Simulation summary

| Compound | Space group | Functional | Remark | Bulk over shear modulus | Longitudinal sound speed [km/s] | Transverse sound speed [km/s] | Mean sound speed [km/s] | Debye temperature [K] | Minimum lattice thermal conductivity [W/(m K)] |
|---|---|---|---|---|---|---|---|---|---|
| TbMg3 | Fm-3m | r²SCAN | metallic, and in good metals electrons carry most of the heat | 1.43 | 4.58 | 2.75 | 3.05 | 313 | 0.67 |
| silver zinc phosphate (AgZnPO4) | P21/c | r²SCAN | - | 3.93 | 4.52 | 1.97 | 2.23 | 275 | 0.81 |
| Na2UO2(P2O7) | Pna21 | r²SCAN | - | 2.32 | 4.63 | 2.42 | 2.71 | 340 | 0.93 |
| Sr3CuAg | C2/m | r²SCAN | metallic, and in good metals electrons carry most of the heat | 1.81 | 2.84 | 1.60 | 1.78 | 161 | 0.31 |